Q: What does r²SCAN give for As1 B1 In1 Sb1 in Pmm2, orthorhombic?
A: The ρ_calc is 5.789 g/cm³, the mean distance to the closest neighbouring atom is 2.375 Å, the a-axis lattice constant is 3.897 Å, the b lattice parameter is 3.967 Å, the cell length c is 17.94 Å and the mean distance d_avg of the 4 nearest atoms from the B site is 2.293 Å.

Q: What does r²SCAN give for Co3 Ir3 Ta1 W1 in Amm2, orthorhombic (P = 5 GPa)?
A: The atomic volume is 13.2 A^3/atom.

Task: estimate the GGA-PBEsol result for Al1 Fe14 Ga1 in Cmmm, orthorhombic.
Answer: lowest zone-center optical phonon frequency (negative if imaginary) 90.56 1/cm

Task: estimate the r²SCAN result for Au1 Fe2 Sc3 in P4/mmm, tetragonal.
Answer: density of states within about 0.2 eV of the Fermi energy 0.345 states/eV per atom